[DFT (LDA)] Mo5W in P4/mmm: cell volume per atom = 15.2 Å^3/atom
[PET-OMat-S (machine-learned potential)] WAs2 in No. 12, +2% uniaxial strain along [010]: lowest ω_opt(Γ) (< 0 if imaginary) = 121.1 cm-1
[PET-OMAD-S (machine-learned potential)] TaZrSi in No. 69: formation energy = -0.73 eV/atom
[DFT-PBEsol] Rb2KBr3 in No. 164: computed lowest direct band-gap energy E_dir = 4.237 eV
[MACE-MPA-0 (machine-learned potential)] beta-Sn in I41/amd (remark: without LO-TO splitting): highest phonon wavenumber at q = 0 (without LO–TO splitting) = 109 cm-1; vs observed: highest zone-centre phonon = 132.5 cm⁻¹ (β-Sn, Γ5 mode, neutron scattering)
[DFT-r2SCAN] Pb2HfZrO6 in No. 1, at 1.5 GPa: cell volume per atom = 14.3 Å^3/atom
[DFT-HSE06] Zn3AsBrCl2 in No. 6 (remark: doubtful: it includes the strain energy of another functional's geometry): Zn3AsCl3–Zn3AsBr3 mixing energy (Pm endmembers as reference) = 6.424 meV atom⁻¹
[DFT-PBEsol] Ba2SrWO6 in Fm-3m, on the lattice of Ba2SrSeO6 (remark: without LO-TO splitting): highest phonon wavenumber at q = 0 (without LO–TO splitting) = 919 cm-1
[DFT-PBEsol] GeSi9C2 in No. 25, +2.4% uniaxial strain along [100]: N(E) within ~0.4 eV of E_F = 0.067 states/eV per atom, strain energy per atom = 3.919 meV atom⁻¹, uniaxial stress (+ tensile, − compressive) = 3.300 GPa
[LC-ωPBE] NiTa2O6 in No. 12: magnetization M = 0.22 Bohr magnetons per atom
[AM05] RuCuAl2 in No. 160 (remark: doubtful): average Fermi velocity = 4.686 10⁵ m/s
[DFT-PBEsol] CsAgO2 in C2/c: elastic Debye temperature θ_D = 164.5 K
[DFT-PBEsol] KHBr2 in No. 166: elastic Debye temperature θ_D = 83.73 K
[vdW-DF3-opt1] SnGeO4 in No. 109: computed energy gap = 0.90 eV
[DFT (LDA)] Mn2AlB2 MAB phase (remark: doubtful: it includes the strain energy of another functional's geometry): formation energy = -0.51 eV/atom
[DFT-PBEsol] B20 CoSi in P213: formation energy = -0.74 eV/atom; vs observed: formation enthalpy = -24 kcal/mol (FeSi type)